Calculated properties

V_O in a-Ga2O3 | DD-PBE0 (remark: a learned potential made the glass; not checked against measurements) | standard deviation of the ε(+2/0) transition level across defect sites 0.39 eV | std. dev. of ε(+2/0) across sites, each charge state taken after any hop to lower energy 0.32 eV | σ[ε(+2/0)] over sites, both charges kept on one site 0.36 eV
an O vacancy in amorphous InGaZnO4 | HSE06 (remark: a learned potential made the glass; not checked against measurements; the RPA puts such levels lower in energy; some of its traps are shallow in r2SCAN, and may ionise in a larger cell) | standard deviation of the ε(+2/0) transition level across defect sites 0.32 eV | std. dev. of ε(+2/0) across sites, each charge state taken after any hop to lower energy 0.33 eV | σ[ε(+2/0)] over sites, both charges kept on one site 0.33 eV
interstitial H in amorphous In-Ga-Zn oxide (In:Ga:Zn = 1:4:1) | r2SCAN (remark: a learned potential made the glass; not checked against measurements; the RPA puts such levels lower in energy) | SD over sites of the (+1/-1) CTL (hydridic H only at q = -1) 0.24 eV
fluorine substituting for oxygen in amorphous indium gallium zinc oxide (In:Ga:Zn = 5:1:6) | DD-PBE0 (remark: a learned potential made the glass; not checked against measurements; some sites trap no further electrons; some of its traps are shallow in r2SCAN, and may ionise in a larger cell) | standard deviation of the ε(+1/-1) transition level across defect sites 0.29 eV
nitrogen substituting for oxygen in amorphous indium gallium zinc oxide (In:Ga:Zn = 1:1:4) | HSE06 (remark: a learned potential made the glass; not checked against measurements, and a related check on crystals missed) | standard deviation of the ε(+1/-1) transition level across defect sites 0.18 eV | standard deviation σ of the site-resolved (+1/-1) charge-state transition levels referenced to the valence-band maximum 0.17 eV
substitutional chlorine impurity (Cl_O) in an amorphous oxide of In and Ga in the atomic ratio 2:1 | DD-PBE0 (remark: a learned potential made the glass; not checked against measurements; some sites trap no further electrons; some of its traps are shallow in r2SCAN, and may ionise in a larger cell) | standard deviation of the ε(+1/-1) transition level across defect sites 0.31 eV
O interstitial in amorphous Ga-Zn-O (Ga:Zn = 1:5) | DD-PBE0 (remark: a learned potential made the glass; not checked against measurements, and a related check on crystals missed) | standard deviation of the ε(0/-2) transition level across defect sites 0.11 eV | standard deviation σ of the site-resolved (0/-2) charge-state transition levels referenced to the valence-band maximum 0.12 eV
substitutional nitrogen impurity (N_O) in an amorphous oxide of In and Ga in the atomic ratio 1:2 | HISS (remark: a learned potential made the glass; not checked against measurements, and a related check on crystals missed) | standard deviation of the ε(+1/-1) transition level across defect sites 0.25 eV | standard deviation σ of the site-resolved (+1/-1) charge-state transition levels referenced to the valence-band maximum 0.26 eV